First-principles data

We ran SevenNet-0 (machine-learned potential) on CrF₆Pb (R3̄m) (remark: without LO-TO splitting) and found that its ω_max(Γ) is 559 1/cm.
When I₅KNa₄ (R3̄m) is calculated with SevenNet-0 (machine-learned potential) (remark: without LO-TO splitting), the ω_max(Γ) is 146 1/cm.